Computed values

DLPNO-CCSD(T)/CBS//B3LYP-D4 plus ωB97M-V/SMD solvation predicts that the reaction of H3O⁺(aq) with the GaP model cluster Ga(OH)2(H2O)-PH2 that hydrolyzes the Ga–P bond (1 further explicit water, etchant at 1 mol/L, hydrolysis) (remark: this method missed its lab check; includes the metal's uptake of water; the metal may hold too few waters; with so few waters the separated reactants lie too high, so the etchant seems too reactive) has a reactant-complex free energy at 25 °C, referenced to the free reactants of -23.2 kJ/mol, a TS1 Gibbs energy minus the sum of the isolated reactant Gibbs energies (H transfer, T = 25 °C) of 39.7 kJ/mol, a free-energy change at 25 °C from the separated reactants to the intermediate with the bond unbroken and no new group besides water on the metal of -9.2 kJ/mol and a ΔGPC relative to isolated reactants (T = 25 °C) of -12.9 kJ/mol. rev-vdW-DF2//r2SCAN+rVV10 gives the reaction H* + H* → H2(g) (recombinative desorption) at neighbouring atoms of two dimers in one row (Si-H and Si-H) on otherwise clean Si(001)-2×1 with one Ga atom as the first atom's dimer partner (2.36 nm² surface cell) (remark: not checked against measurements; a bare dimer is flat rather than buckled in some state; includes a rearrangement after desorption) an E_des (product) of -0.16 eV. r2SCAN+rVV10 predicts that the reaction B-N + H2O → B-OH + H-N of one molecule with one B-N bond in H-containing amorphous SiBCN (8 at.% H, simulated as Si28B24N54C8H10) (at one 1.46 Å bond picked for a low transition state, with the attacked B bonded to 2 N and 1 C, and the leaving N to 1 B and 2 Si at angles of 109° and 114° to the bond, with the molecule beside it, before it reacts) (remark: the glass is a bond-switching model) has a net Bader charge of the boron atom under attack of 2.12 e, a net atomic charge of the leaving N from Bader analysis of -2.31 e, an AIM charge on the oxygen atom from the reactant molecule of -1.26 e and a partial charge (Bader) on the transferred H of 0.60 e. RPBE gives C diffusion along the Σ5 (310)[001] symmetric tilt grain boundary in bcc Nb (remark: the same calculation in r2SCAN missed its lab check) a substitutional carbon energy relative to the most stable carbon state there of 1.73 eV and an E(C_i) − E(most stable C state there) of 0.00 eV. HSE06 predicts that wurtzite Al0.83Sc0.17N with In on 12.5% of the cation sites (stress-free, one quasi-random Al34Sc8In6N48 cell) (remark: the same calculation in r2SCAN+rVV10 missed its lab check) has an electronic dielectric constant in the basal plane of 4.68 and an ε∞,∥ of 4.88. r2SCAN+rVV10 predicts that Pca2₁ ZrO2 with 3.12% Ca on cation sites, compensated by vacancies on 1.56% of O sites (biaxially strained (-3%) (001) film, single Zr31CaO63 SQS, coherent polarization reversal through the tetragonal structure) has an anion switching displacement relative to the cations (mean) of 0.574 Å and a mean effective charge of an anion over its switching displacement of -2.08 e. r2SCAN on HSE06 geometries gives a defect pair of a vacant Al site and H at an interstitial site in corundum (Al2O3) (charge 0, spin 1, about C1 symmetry, nucleus: O with 3 Al at 1.80 to 1.88 Å, 2.8 Å from the atom with the most spin) (remark: the ground state is unsure; in a test radical the isotropic part was over 25% off the all-electron value) a ¹⁷O isotropic hyperfine coupling constant of -9.96 MHz and a uniaxial hyperfine constant b of the oxygen-17 nucleus (A∥ = a + 2b) of -6.74 MHz. r2SCAN on r2SCAN+rVV10 geometries predicts that an N atom (in C6H18HfN3; bonded to 2 C and Hf) of the adsorbed product of the step Hf(NMe2)4 → Hf(NMe2)3* + NMe2* on pristine Ru(0001) (0.99 nm⁻² coverage) (remark: the product may have lower forms) has a ground-state Bader charge of N of -1.31 e. PBE0-D3(BJ) gives the gas-phase reaction [TiMe4]2 → 2 TiMe4 (remark: not checked against measurements) a dissociation enthalpy ΔH at 298 K of 7.0 kJ/mol and a ΔrS(298 K, 1 bar) of 214 J/(mol K). rev-vdW-DF2 predicts that Al(EtCp) adsorbed on Al-terminated RuAl(100) has a zero-point energy change on adsorption (ΔZPE) of 0.03 eV, a net Bader charge of the adsorbate of 0.83 e, a ΔΦ (after minus before adsorption) at one adsorbate per 1.07 nm² of -0.58 eV and an ω_max of the adsorbate (harmonic) of 3147 cm^-1. r2SCAN+rVV10 gives the nonpolar orthorhombic Pbcn polymorph of Hf0.5Zr0.5O2 at cation fractions of 3.12% Ga and 3.12% Ta (zero stress, one Hf15Zr15GaTaO64 special quasirandom structure (SQS)) an effective coordination number of Ta of 5.8, a d_mean(Ta), bond length of 1.984 Å, an effective coordination number of O of 2.9 and a d_mean(O), bond length of 2.080 Å. B2GP-PLYP-D3(BJ)//ωB97X-D3(BJ) gives the gas-phase dissociative ionization e⁻ + InCl2(dmp) → InCl(dmp) + Cl⁺ + 2 e⁻ (dmp: 3-dimethylaminopropyl) (remark: not checked against measurements) a 0 K thermochemical limit for the reaction of 17.09 eV. HSE06-D3(BJ)//r2SCAN+rVV10 predicts that the reaction Al* + 3 F* + 2 Al(CH3)3(g) → Al vacancy + 3 AlF(CH3)2(g) at a top Al atom (originally bonded to 5 F) on (11-20)-oriented α-AlF3 (1.39 nm² surface cell) (remark: r2SCAN+rVV10 missed its lab check on which materials etch) has a ΔE_overall per atom removed of 3.37 eV. r2SCAN+rVV10 predicts that one He atom in Si28B6P4O75 glass (a borophosphosilicate with Si, B and P in the atomic proportions 14:3:2) (most favorable site in one cell, center to nearest glass atom 3.15 Å before insertion, shortest contact after insertion 3.16 Å for He–O, no thermal motion) (remark: the glass is a bond-switching model) has a highest harmonic eigenfrequency of the guest with the glass immobilised of 90 cm^-1. HSE06 on r2SCAN+rVV10 geometries predicts that ZnO:Mg (16.7 cat%), layered hexagonal structure with the layers fixed flat (epitaxial constraint: wurtzite-phase (0001), biaxial strain +3%, single quasirandom configuration, Zn40Mg8O48) (remark: not checked against measurements) has an energy relative to the wurtzite film of 121.7 meV per formula unit. optB88-vdW//rev-vdW-DF2 gives CH2CCHCHCHCHCC adsorbed on Si-terminated PtSi(011) (axes b < a < c) (remark: the same calculation in rev-vdW-DF2 missed its lab check) a formation energy (reference species: CH4(g), H2(g)) of 9.49 eV. PBEsol gives W on Au's site next to a vacancy of Au in Au in Fm-3m (in the lowest form on its migration path) a m_loc (solute) of 0.0 Bohr magnetons and a difference in total spin moment between the defective and perfect supercells, M(defect) − M(perfect) of 0.0 Bohr magnetons. HSE06 ΔSCF on r2SCAN geometries gives a defect pair of antisite Si on the N sublattice and a vacant N site in β-Si3N4 (charge 0, on the N site with 3 Si at 1.73 Å and the N site with 3 Si at 1.73 to 1.74 Å, atom: N with 3 Si at 1.76 to 1.77 Å, 2.7 Å from the defect) (remark: such values missed their lab check) a ΔEB(N 1s) relative to the same site in the perfect lattice of 0.25 eV and a N 1s XPS chemical shift vs. the mean of all nitrogen sites in the defect-free crystal of 0.35 eV. optB88-vdW//rev-vdW-DF2 predicts that CH3CH(CH3)OH* dissociation into CH3CH(CH3)O* and H* on the Si-terminated C49-TiSi2(021) surface (a < c < b) (remark: not checked against measurements) has a ΔrE for separately adsorbed species of -1.49 eV. LAK + Boltzmann transport with a constant relaxation time predicts that CaRh2Ge2 in No. 139 (r2SCAN-relaxed structure) (remark: the same calculation in r2SCAN missed its lab check on Hall coefficients for a constant mean free path; the mean Hall coefficient's sign depends on the scattering that is assumed) has a low-field ordinary Hall constant at 295 K for a field applied along the a direction (positive if hole-like) of 3.94 ×10⁻¹⁰ m³/C, an ordinary Hall coefficient R0 in the low-field limit (T = 295 K, H ∥ c, negative for electrons) of -0.242 ×10⁻¹⁰ m³/C and an ordinary ⟨RH⟩ (295 K, B → 0, orientation average) of 2.54 ×10⁻¹⁰ m³/C. ωB97M-V//r2SCAN+rVV10 predicts that the RuO4/Ge(100) adsorption system, bare p(2×2) substrate with buckled dimers (molecular adsorbate, areal density 0.78 nm⁻²) (remark: the same calculation in r2SCAN+rVV10 missed its lab check) has an adsorption energy E_ads (negative = exothermic) of -5.02 eV. transition-state theory on rev-vdW-DF2//r2SCAN+rVV10 predicts that the reaction C2H5O* → C2H5* + O* at a full inhibitor layer of ethanol (bound by EtOH → C2H5O* + ½ H2; 6.7 per nm²) on bare W(110) surface (1.48 nm² supercell) (remark: r2SCAN+rVV10 missed its lab check on layers' densities and losses; a lower path may exist; the loss may only thin the layer; the products may lie far above their lowest places) has a common logarithm of the net per-site reaction rate in s⁻¹ at 150 °C, competition from other reactions ignored of 4.4, a common logarithm of the net per-site reaction rate in s⁻¹ at 250 °C, competition from other reactions ignored of 6.1, a common logarithm of the net per-site reaction rate in s⁻¹ at 350 °C, competition from other reactions ignored of 7.3 and a common logarithm of the net per-site reaction rate in s⁻¹ at 450 °C, competition from other reactions ignored of 7.7. LAK on r2SCAN geometries gives an O atom (bonded to 4 Zn at 1.87 to 1.94 Å) in amorphous InGaZnO4 (cooled at 270 K/ps) (defect-free, quenched sample 5) (remark: such values missed their lab check; a learned potential made the glass) an oxygen-17 quadrupolar coupling C_Q of 0.66 MHz. PBE0-D3(BJ)//ωB97X-D3(BJ) gives dissociative ionization of gas-phase PtO(OH) by electron impact to give Pt(OH)⁺ + O + 2e⁻ (remark: not checked against measurements) a 0 K thermochemical limit for the reaction of 13.45 eV.